DFT results

PBEsol on HSE06 geometries predicts that a complex of arsenic at a substitutional site and sulfur at a substitutional site (As_Si–S_Si) in silicon-I (charge 0, spin 1/2, about Cs symmetry, nucleus: Si with 1 S at 2.28 Å and 3 Si at 2.33 to 2.36 Å, 3.95 Å from the atom with the most spin) (remark: the cell is far too small for this state) has a Voronoi spin population of the atom of 0.063 electrons. r²SCAN on HSE06 geometries gives a rhenium substitutional on hafnium (Re_Hf) in monoclinic hafnium oxide (space group No. 14) (charge +2, spin 1/2, about C1 symmetry, nucleus: Re with 7 O at 1.86 to 2.20 Å, part of the defect and with the most spin) a Voronoi spin population of the atom of 0.736 electrons.